Calculated properties

1. amorphous In-Ga-Zn oxide (In:Ga:Zn = 2:3:1), In atom (bonded to 5 O and 1 H; to 5 O without the defect; 2.06 Å from the defect) at interstitial H (charge -1; as H on metal; nearest metals In at 1.8 Å, In at 2.1 Å, Ga at 2.9 Å, In at 3.0 Å and Ga at 3.4 Å): LAK on r2SCAN geometries (remark: such values missed their lab check, which had only other elements; a learned potential made the glass; usually not the lowest form at this charge) indium-115 quadrupolar coupling C_Q -238 MHz